[r2SCAN+rVV10] isolated slab with 4 metal-atom layers built from bulk P21/c ZrO2 in the (001) orientation, 2 O replaced by 2 F apiece on each surface per 27 Å² cell (remark: not checked against measurements): interlayer relaxation between cation layers 1 and 2 relative to the bulk (numbered from the surface, averaged over both faces) = -0.1 %, interlayer relaxation between cation layers 2 and 3 relative to the bulk (numbered from the surface, averaged over both faces) = -1.5 %
[r2SCAN ΔSCF on r2SCAN+rVV10 geometries] amorphous SiO2 with 4.1 Si-CH3 per nm², C atom (in a molecule with no bond to the surface; bonded to 3 H and C) of intact adsorbed Si(nPr)(OMe)3, coverage 0.69 per nm² (remark: its lab check passed, but had no case like this; one small patch, and a learned potential made the glass): C 1s XPS binding energy referred to the vacuum level of the surface before adsorption and calibrated to a single measured peak = 289.45 eV
[r2SCAN+rVV10//rev-vdW-DF2] CH3NC(CH3)NCH2(a) → CH3NC(CH3)NCH(a) + H(a) on the Ru(10-15) facet (remark: not checked against measurements): reaction energy for separately adsorbed reactants and products = -0.10 eV
[rev-vdW-DF2] decomposition of adsorbed SiH3OC(CH3)(CHC(CH3)(O)) to adsorbed acetylacetonate and adsorbed SiH3 on the silicon-terminated (011) surface of IrSi (indexed with b < a < c), acac: acetylacetonate (remark: not checked against measurements; a lower, chelated state may have been missed): reaction energy for separately adsorbed reactants and products = -1.30 eV
[r2SCAN+rVV10] Be-doped rock-salt MgO (1 Be replacing Mg in 16 formula units), coherent (001) epitaxy on VN, no misfit relaxation, film symmetry Cm (remark: not checked against measurements): average Mg–ligand bond length = 2.067 Å, min. Mg bond length = 2.005 Å, effective CN of Mg atoms = 5.9, greatest distance of any Mg atom from its ideal site = 0.08 Å, average Be–ligand bond length = 1.694 Å, min. Be bond length = 1.690 Å
[DFT-r2SCAN] amorphous In-Ga-Zn-O (In:Ga:Zn = 3:2:1), O atom (bonded to 2 In, 1 Ga and 1 Zn; to 1 In, 1 Ga and 1 Zn without the defect; 3.93 Å from the defect) at an O vacancy holding one H (charge -1; as H on metal; the missing O was bonded to 2 In and 2 Ga; nearest metals In at 2.0 Å, In at 2.3 Å, Ga at 2.3 Å, Ga at 2.3 Å and In at 2.9 Å) (remark: not checked against measurements; a learned potential made the glass; it may ionize in a larger cell; metals trap two of the electrons, and in HSE06 such forms are almost never as stable as charge +1; without the cell's charged background, about 0.2 eV higher per unit of positive charge; with the core hole its sign may differ): initial-state O 1s core-level shift (CLS) from the mean O binding energy in the defect-free film = 0.77 eV, initial-state O 1s core-level binding energy shift relative to the same atom in the defect-free structure = 0.37 eV
[LAK on r2SCAN geometries] amorphous In-Ga-Zn-O (In:Ga:Zn = 10:1:1), Ga atom (bonded to 4 O; 3.49 Å from the defect) at an O vacancy holding two H (charge +2; as one H on metal and a hydroxyl; the missing O was bonded to 2 In, 1 Ga and 1 Zn; nearest metals In at 2.1 Å, Zn at 2.2 Å, In at 2.2 Å, Ga at 2.4 Å and Ga at 3.7 Å) (remark: such values missed their lab check; a learned potential made the glass): ⁷¹Ga quadrupole coupling constant (C_Q) = -13.5 MHz
[DFT-r2SCAN] monoclinic HfO2 (space group P21/c), Au on Hf's site, net spin 1 μB at charge -4 and 0 μB at charge -5 (remark: it has rearranged away from the named sites; one charge is never the lowest (negative U); an unsure charge correction; such barriers missed their lab check, and real ones can be far lower): electron capture barrier Eb (classical, CCD, initial charge state q = -4) = 0.00 eV, Marcus barrier for electron capture in charge state -4 = 0.00 eV
[LAK on r2SCAN geometries] non-crystalline InGaZnO4, Ga atom (bonded to 5 O; 3.85 Å from the defect) at interstitial H (charge -1; as H on metal; nearest metals Zn at 1.7 Å, Ga at 1.9 Å, In at 3.0 Å, In at 3.3 Å and Zn at 3.4 Å) (remark: such values missed their lab check; a learned potential made the glass; usually not the lowest form at this charge): ⁷¹Ga quadrupole coupling constant (C_Q) = 6.7 MHz
[B2GP-PLYP-D3(BJ)//ωB97X-D3(BJ)] gas-phase dissociative ionization e⁻ + La(iPrCp)2 → La(iPrCp)⁺ (rearranged) + iPrCp + 2 e⁻ (remark: not checked against measurements): thermochemical onset at 0 K = 9.02 eV
[B2GP-PLYP-D3(BJ)//ωB97X-D3(BJ)] the gas-phase dissociative electron attachment e⁻ + GaI3 → GaI2 + I⁻ (remark: not checked against measurements): thermochemical onset at 0 K = -0.10 eV
[HISS + transition-state theory with a kT/h prefactor] ordinary Ga–O bond in the vicinity of the interface of amorphous Al2O3 on amorphous InGaZnO4, 1.1 Å into the amorphous InGaZnO4 from interface 2, total charge 0, reaction: Ga-O + H2 → Ga-H + H-O (remark: one path at one site in one model; may include a change elsewhere in the stack; not checked against measurements): log10 of the forward rate constant (s⁻¹) from the ZPE-corrected barrier at 125 °C = 6.8, log10 of the forward rate constant (s⁻¹) from the ZPE-corrected barrier at 400 °C = 9.5, log10 of the reverse-reaction rate per second with zero-point vibrational energy correction, 125 °C = 10.7, log10 of the reverse-reaction rate per second with zero-point vibrational energy correction, 400 °C = 11.8